Compound & System & Method & Remark & Result \\
\hline
methylated amorphous SiO2 (a model of SiOCH), with 2.8 Si-CH3 and 1.4 OH per nm² & reaction O-H* + SiH(NMe2)3 → O-Si(NMe2)3* + H2 (SiH(NMe2)3 = tris(dimethylamino)silane), 1.45 nm² cell, gas at 10 Pa & transition-state theory on r2SCAN+rVV10 & this method missed its lab check on sticking probabilities; one patch of a glass that a learned potential made; the slab may have a lower form; with estimated vibrations & log10 of the net rate per site in s⁻¹, ignoring competing reactions (150 °C) -14.3; log10 of the net rate per site in s⁻¹, ignoring competing reactions (250 °C) -12.2; log10 of the net rate per site in s⁻¹, ignoring competing reactions (350 °C) -10.7; log10 of the net rate per site in s⁻¹, ignoring competing reactions (450 °C) -9.7 \\
amorphous Si$_{3}$N$_{4}$ with 4.3×10¹⁴ cm⁻² NH$_{2}$ and 4.3×10¹⁴ cm⁻² NH & reaction C4H11N* → C4H8 + H2N* + H* at a full inhibitor layer of butylamine (bound by BuNH2 → C4H11N*; 1.7 per nm²), 1.16 nm² periodic slab model & transition-state theory on ωB97M-V//r2SCAN+rVV10 & r2SCAN+rVV10 missed its lab check on layers' densities and losses; its edge-sharing tetrahedra may be unusually reactive; one patch of a glass that a learned potential made; other bonds change too; the initial surface has a lower form; the loss may only thin the layer; the slab has a lower form & log10 of the net rate per site in s⁻¹, ignoring competing reactions (150 °C) -6.4; log10 of the net rate per site in s⁻¹, ignoring competing reactions (250 °C) -2.7; log10 of the net rate per site in s⁻¹, ignoring competing reactions (350 °C) -0.2; log10 of the net rate per site in s⁻¹, ignoring competing reactions (450 °C) 1.6 \\
bare (0001) face of ruthenium & reaction AlEt3 → AlEt2* + Et* (AlEt3 = triethylaluminium) at a full inhibitor layer of (dimethylamino)trimethylsilane (bound by SiMe3(NMe2) → SiC5H14N* + ½ H2; 1.9 per nm²), A = 1.57 nm², P = 10 Pa & transition-state theory on rev-vdW-DF2//r2SCAN+rVV10 & not checked against measurements; from a constrained structure, not a true saddle; the inhibitors move aside, over an unknown barrier; the product can fall back, so it assumes a further step that takes 1 s; the top may be a constrained point on the way into the layer; with estimated vibrations & log10 of the net rate per site in s⁻¹, ignoring competing reactions (150 °C) -4.8; log10 of the net rate per site in s⁻¹, ignoring competing reactions (250 °C) -4.9; log10 of the net rate per site in s⁻¹, ignoring competing reactions (350 °C) -6.5 \\
bare (110) face of tungsten & reaction Hf(MeCp)2Me(OMe) → Hf(MeCp)2(OMe)* + Me* (Hf(MeCp)2Me(OMe) = methoxo(methyl)bis(methylcyclopentadienyl)hafnium) at a full inhibitor layer of acetylacetone (enol) (bound by Hacac → C5H7O2* + ½ H2; 2.7 per nm²), A = 1.48 nm², P = 10 Pa & transition-state theory on r2SCAN+rVV10 & not checked against measurements; a higher saddle may lie on the way; from a constrained structure, not a true saddle; the inhibitors move aside, over an unknown barrier; the product can fall back, so it assumes a further step that takes 1 s; with estimated vibrations & log10 of the net rate per site in s⁻¹, ignoring competing reactions (150 °C) -28.9; log10 of the net rate per site in s⁻¹, ignoring competing reactions (250 °C) -25.6; log10 of the net rate per site in s⁻¹, ignoring competing reactions (350 °C) -24.2 \\
amorphous Al$_{2}$O$_{3}$ with 7.2 OH/nm² & reaction Mo(CO)6 → Mo(CO)5* + CO at a full inhibitor layer of butyl(dimethylamino)dimethylsilane (bound by SiMe2(nBu)(NMe2) + H* → SiC6H15* + C2H7N; 2.7 per nm²), less one molecule per cell,, A = 1.11 nm², P = 10 Pa & transition-state theory on r2SCAN+rVV10 & not checked against measurements; one patch of a glass that a learned potential made; the reference layer relaxed to a lower form; the slab has a lower form; with estimated vibrations & log10 of the net rate per site in s⁻¹, ignoring competing reactions (150 °C) -14.3; log10 of the net rate per site in s⁻¹, ignoring competing reactions (250 °C) -11.6; log10 of the net rate per site in s⁻¹, ignoring competing reactions (350 °C) -9.8 \\